Simulation summary

crystal	symmetry	case	theory	remark	surface energy [J/m2]
barium disilicide	#191	(11-20) slab, 4.1 Å thick film	SevenNet-0 (machine-learned potential)	-	0.4
hexagonal gadolinia	-	(0001) slab, 11.5 Å thick film	r2SCAN	doubtful: it includes the strain energy of another functional's geometry	0.8